Simulation summary

single Co adatom on Mo(110) with 0.25 ML Zr substituted into the top layer by r2SCAN+rVV10 (remark: functionals disagree on its spin; the added element's arrangement is assumed) => shortest interatomic distance to Mo at the equilibrium adsorption site (lowest in energy) 2.48 Å, z$_{ad}$ − z$_{top}$(clean) at the lowest-energy site 1.47 Å, Bader charge at the preferred adsorption site -0.37 e, abs(μ$_{spin}$) on the adatom (Hirshfeld, lowest site) 1.98 μB